compound; symmetry; system; method; result
Ge5C7; P3m1; -; r²SCAN+rVV10; volume 11.3 Å³/atom
ordered In0.5Ga0.5S0.5Se0.5; -; sheet, +1.5% biaxial strain in its plane; GGA-PBEsol; "E_strain 3.527 meV/atom; average in-plane stress (tensile positive) 1.142 N/m"